Simulation summary

DFT (PBEsol) gives Cu1 Na5 Sb2 (R3̄m) an elastic stiffness coefficient c13 of 5.94 GPa, an elastic stiffness coefficient c33 of 58.72 GPa, an elastic stiffness coefficient c44 of 1.05 GPa and a ν_VRH of 0.373. DFT (PBEsol) gives Al1 Co2 Ta1 (P4/mmm) an elastic stiffness coefficient c13 of 161.2 GPa, an elastic stiffness coefficient c33 of 330.3 GPa, an elastic stiffness coefficient c44 of 127.2 GPa, a ν_VRH of 0.299, a polycrystalline longitudinal sound velocity of 5.694 km/s and a transverse elastic wave velocity in the polycrystal of 3.051 km/s. DFT (PBEsol) predicts that P1 Rb1 Zn1 (P6₃/mmc) has an elastic stiffness coefficient c13 of 10.27 GPa, an elastic stiffness coefficient c33 of 57.22 GPa, an elastic stiffness coefficient c44 of 17.06 GPa, a ν_VRH of 0.218, a polycrystalline longitudinal sound velocity of 4.401 km/s and a transverse elastic wave velocity in the polycrystal of 2.642 km/s. DFT (r2SCAN) gives H2 Hf1 Te1 (R3m) an elastic stiffness coefficient c13 of 36.16 GPa, an elastic stiffness coefficient c33 of 200.9 GPa, an elastic stiffness coefficient c44 of 47.76 GPa, a ν_VRH of 0.229, a polycrystalline longitudinal sound velocity of 4.427 km/s and a transverse elastic wave velocity in the polycrystal of 2.625 km/s.